Simulation summary

interstitial H near the interface of amorphous HfO2 on amorphous InGaZnO4, 3.7 Å into the amorphous HfO2 from interface 2, bonded to 1 O at charge +1, bonded to 2 Hf at charge -1, Fermi level at the VBM of amorphous InGaZnO4, against H2 molecules by HISS (remark: one site in one model; not checked against measurements) => defect formation energy in charge state +1 -3.87 eV
the aqueous oxidation of the Si-Ge bond of Si(GeH3)(OH)2-GeH3 (a cluster model of SiGe) by peracetic acid with HF, 3 further explicit waters, etchant at 1 mol/L, its parts already together, multistep oxidation by LC-ωPBE-D3(BJ)/SMD//B3LYP-D4 (remark: this method missed its lab check; the change with temperature is unreliable; ωB97M-V's barriers for Ge and SiGe are far above those from measured etch rates) => log10(k_Eyring/s⁻¹) per bond at 80 °C with 1 mol/L pre-associated etchant -3.2
unsupported 4-cation-layer (101) slab cleaved from ferroelectric o-HfO₂ (Pca21), polar axis along c, 3 H₂O adsorbed on each surface and 1 H⁺ transferred from the positive to the negative surface per 36 Å² cell by r2SCAN+rVV10 (remark: not checked against measurements) => average bond length of 3-fold coordinated O at the negative polar surface 2.11 angstrom, ⟨q_Bader⟩ of O bound to 3 cations at the P− face -1.31 e, average M–OH bond length for OH attached to 1 metal center at the P− surface 2.20 angstrom, average Bader charge qB of OH attached to 1 cation on the negatively polarised face -0.70 e, avg. OH–cation bond length (CN 2, negative polar face) 2.19 angstrom, avg. Bader partial charge of OH (bound to 2 cations, negative polar surface) -0.70 e
W(110) with adsorbed B₂H₆ and no other surface species or termination layer, coverage 0.88 per nm², reacted: split into BH3 (on W), BH2 (on W) and H (on W), 3 B-H bonds opened by vdW-DF2 (remark: the same calculation in r2SCAN+rVV10 missed its lab check; other products may be lower) => reactive chemisorption energy, gas-phase reference (negative = exothermic) -2.04 eV
isolated neutral Lu–Ir diatomic system, lowest state found, E(AB) − E(A) − E(B) by scalar-relativistic Hartree-Fock (remark: not checked against measurements) => pair potential V(r) at r = 1 Å 269.4 eV
a shorted capacitor of tetragonal (P4mm) PbTiO3 (001) between Ir-ended IrAl(001) electrodes, 16 cation planes thick, ending in TiO2 below and PbO above, CsCl-type IrAl strained to fit the film, abrupt single-domain model, polarized away from the top interface by r2SCAN+rVV10 (remark: not checked against measurements; the electrode is strained by up to 8.3%) => through-thickness strain in the middle of the film relative to bulk strained to the same in-plane lattice -1.5 %
the first transition state in the aqueous cleavage of the Si-H bond of Si(GeH3)3-H (a cluster model of SiGe) by HF2⁻, 3 further explicit waters, etchant at 1 mol/L, associative path; at this point: Si-F forms and 2 H transfers by ωB97M-V/SMD//B3LYP-D4 => Wiberg bond order (WBO) of the silicon–hydrogen bond to the leaving group 0.93, IAO net charge q(Si) of the central atom 0.35 e, IAO-derived partial atomic charge on the H being displaced -0.12 e, Si-F Wiberg bond order (forming bond) 0.17
amorphous Al2O3 with 7.2 OH per nm², reaction O-H* + PCl3 → O-PCl2* + HCl, 1.11 nm² cell, gas at 10 Pa by transition-state theory on r2SCAN+rVV10 (remark: this method missed its lab check on sticking probabilities; a lower path may exist; includes a surface proton's move; one patch of a glass that a learned potential made; other bonds change too; the slab has a lower form) => log10 of the net rate per site in s⁻¹ at 150 °C, for this reaction in the absence of competing ones -2.6, log10 of the net rate per site in s⁻¹ at 250 °C, for this reaction in the absence of competing ones -2.3, log10 of the net rate per site in s⁻¹ at 350 °C, for this reaction in the absence of competing ones -2.0, log10 of the net rate per site in s⁻¹ at 450 °C, for this reaction in the absence of competing ones -1.8
layer of (001)-oriented m-HfO₂ with an amorphous SiO₂ underlayer, Si atom (bonded to 4 O at 1.57 to 1.83 Å; 3.2 Å from the defect's centre; 1.8 Å into the amorphous SiO2 from the interface) at an O vacancy (charge +2; 0.5 Å into the monoclinic HfO2 from the interface) in a stack by PBEsol ΔSCF on HSE06 geometries (remark: atoms' shifts narrowly missed their lab check; one small model of the interface; atoms move off their sites; the frozen core made Si's shifts 12% too large in test molecules) => ΔBE(Si 2p) vs. the interior mean of defect-free amorphous SiO₂ 0.88 eV, initial-state component of the Si 2p binding-energy shift, referenced to the average peak position inside the pristine a-SiO₂ 1.37 eV, core-hole screening part of the silicon 2p XPS peak shift from the mean position inside the defect-free amorphous SiO₂ layer -0.49 eV
H interstitial in amorphous In-Ga-Zn-O (In:Ga:Zn = 2:3:1), mean over 5 sites with 1 Ga + 1 Zn around the site, Fermi level at the conduction band minimum, against ½H2 by HSE06 (remark: a learned potential made the glass; not checked against measurements) => formation energy of the defect with charge -1 (non-hydride configurations excluded at charge -1) 1.04 eV
amorphous InGaZnO4 with 6.9 OH per nm², surface Zn atom (bonded to 4 O, and to Cl of the adsorbate; 3.4 Å below the adsorbate-free surface's top heavy atom) beside intact adsorbed SiCl4, coverage 0.86 per nm² by r2SCAN on r2SCAN+rVV10 geometries (remark: one small patch, and a learned potential made the glass; the surface is metastable, as it has a lower form; at best metastable, as a reacted form is lower) => net Bader charge of the zinc atom in the ground state 1.32 e, final-state partial charge on Zn from Bader analysis, including the charge of the core hole 1.91 e
a Ge dangling bond (backed by three Ge) near the interface of HfO2 on Ge(001), 0.7 Å into the Ge from interface 2, the lower (001) face of Ge against HfO2, total charge +1, reaction: Ge-H + H on an anion → bare Ge + H2 by r2SCAN (remark: one path at one site in one model; the end was held apart, and is no minimum; the H2 is bound to the site; not checked against measurements) => final-state energy relative to the isolated neutral dangling bond, gas-phase H₂ and a hole at the Ge VBM 0.42 eV